Task: estimate the SevenNet-l3i5 (machine-learned potential) result for Ce2Co2Si3Ge3 in C2.
Answer: average volume per atom 17.0 A^3/atom

Task: estimate the r2SCAN+D3(BJ) result for HfTa2Pt2S10 in C2/m (+1.5% biaxial strain in the (100) plane, other dimensions held).
Answer: average distance from each atom to its closest neighbor 2.421 angstrom, shortest Pt–neighbor distance in the first coordination shell 2.383 angstrom and distance from platinum to the furthest atom in its first coordination sphere 2.421 angstrom

Q: What does PBEsol+DMFT give for LaRhIn2 in #63?
A: The largest paramagnetic-state d-shell local moment at long times is 0.039 Bohr magnetons, the max. instantaneous d moment is 1.153 Bohr magnetons and the quasiparticle mass renormalization is 1.027.

Task: estimate the r²SCAN result for LaInAl2N4 in #82.
Answer: bulk elastic modulus 138 GPa